Simulation summary

r²SCAN run on BaHfSe3 (P63/mmc) finished: atomic volume = 29 Å³ per atom
r²SCAN run on D019 Fe3Ge (P63/mmc), spins parallel finished: magnetic moment per atom = 2.0 μ_B/atom; vs observed: Fe3Ge (Ni3Sn type, P63/mmc): saturation moment per atom 1.43 μB